{"compound": "BaCaMgP2", "space_group": "Cmc21, no. 36", "method": "r2SCAN+rVV10", "avg. on-site spring constant k of Ba [N/m]": 63, "avg. on-site spring constant k of Ca [N/m]": 85, "avg. on-site spring constant k of Mg [N/m]": 97, "avg. on-site spring constant k of P [N/m]": 97}
{"compound": "3R-Nb2CS2", "method": "r2SCAN+rVV10", "avg. on-site spring constant k of Nb [N/m]": 229, "avg. on-site spring constant k of C [N/m]": 228, "avg. on-site spring constant k of S [N/m]": 167}
{"compound": "MnAsO4·H2O", "space_group": "C2/c", "method": "r2SCAN+U", "avg. on-site spring constant k of Mn [N/m]": 332, "avg. on-site spring constant k of H [N/m]": 244, "avg. on-site spring constant k of As [N/m]": 766, "avg. on-site spring constant k of O [N/m]": 330}
{"compound": "Zr6Pd7Al16", "space_group": "Fm-3m", "method": "r2SCAN", "avg. on-site spring constant k of Zr [N/m]": 147, "avg. on-site spring constant k of Pd [N/m]": 144, "avg. on-site spring constant k of Al [N/m]": 133}
{"compound": "Mg3SiO4F2", "space_group": "Pnma, no. 62", "method": "r2SCAN", "avg. on-site spring constant k of Mg [N/m]": 179, "avg. on-site spring constant k of Si [N/m]": 779, "avg. on-site spring constant k of O [N/m]": 308, "avg. on-site spring constant k of F [N/m]": 118}
{"compound": "ordered Sr0.8Ca0.2S", "space_group": "I4/mmm, no. 139", "method": "r2SCAN+rVV10", "avg. on-site spring constant k of Sr [N/m]": 94, "avg. on-site spring constant k of Ca [N/m]": 66, "avg. on-site spring constant k of S [N/m]": 83}
{"compound": "BaNi4O8", "space_group": "R-3m", "method": "r2SCAN+U", "avg. on-site spring constant k of Ba [N/m]": 81, "avg. on-site spring constant k of Ni [N/m]": 488, "avg. on-site spring constant k of O [N/m]": 239}
{"compound": "YTiGe", "space_group": "I4/mmm, no. 139", "method": "r2SCAN", "avg. on-site spring constant k of Y [N/m]": 112, "avg. on-site spring constant k of Ti [N/m]": 111, "avg. on-site spring constant k of Ge [N/m]": 118}
{"compound": "BaTaF7", "space_group": "P21/m", "method": "r2SCAN", "avg. on-site spring constant k of Ba [N/m]": 96, "avg. on-site spring constant k of Ta [N/m]": 728, "avg. on-site spring constant k of F [N/m]": 144}
{"compound": "perovskite potassium cobalt fluoride", "space_group": "Pm-3m, no. 221", "method": "r2SCAN+U", "avg. on-site spring constant k of K [N/m]": 38, "avg. on-site spring constant k of Co [N/m]": 222, "avg. on-site spring constant k of F [N/m]": 91}
{"compound": "CaMg(AsO4)F", "space_group": "C2/c", "method": "r2SCAN", "avg. on-site spring constant k of Ca [N/m]": 115, "avg. on-site spring constant k of Mg [N/m]": 195, "avg. on-site spring constant k of As [N/m]": 815, "avg. on-site spring constant k of O [N/m]": 262, "avg. on-site spring constant k of F [N/m]": 149}
{"compound": "MnC12N4H8Se2Cl2", "space_group": "P-1, no. 2", "method": "r2SCAN+rVV10", "avg. on-site spring constant k of Mn [N/m]": 83, "avg. on-site spring constant k of C [N/m]": 781, "avg. on-site spring constant k of N [N/m]": 449, "avg. on-site spring constant k of H [N/m]": 228, "avg. on-site spring constant k of Se [N/m]": 305, "avg. on-site spring constant k of Cl [N/m]": 58}
{"compound": "FeV2Se4", "space_group": "Cm", "method": "r2SCAN", "avg. on-site spring constant k of Fe [N/m]": 94, "avg. on-site spring constant k of V [N/m]": 126, "avg. on-site spring constant k of Se [N/m]": 128}
{"compound": "Mn2FeGe5", "space_group": "P-4n2, no. 118", "method": "r2SCAN", "avg. on-site spring constant k of Mn [N/m]": 173, "avg. on-site spring constant k of Fe [N/m]": 152, "avg. on-site spring constant k of Ge [N/m]": 127}
{"compound": "AgInGa4Te8", "space_group": "C2", "method": "r2SCAN+rVV10", "avg. on-site spring constant k of Ag [N/m]": 58, "avg. on-site spring constant k of In [N/m]": 111, "avg. on-site spring constant k of Ga [N/m]": 123, "avg. on-site spring constant k of Te [N/m]": 108}
{"compound": "BaLu2O4", "space_group": "Cmcm, no. 63", "method": "r2SCAN", "avg. on-site spring constant k of Ba [N/m]": 133, "avg. on-site spring constant k of Lu [N/m]": 232, "avg. on-site spring constant k of O [N/m]": 143}